First-principles data

According to r2SCAN+U, CsF$_{6}$TiV (space group Imma) has a shortest Ti–F distance of 1.96 Å, a shortest V–F distance of 2.05 Å and a shortest Cs–F distance of 3.06 Å. At the r2SCAN+rVV10 level, Bi$_{2}$Na$_{3}$PSr$_{3}$ (space group P-62m) shows a shortest Na–P distance of 3.03 Å, a shortest Sr–P distance of 3.19 Å and a shortest Na–Bi distance of 3.22 Å.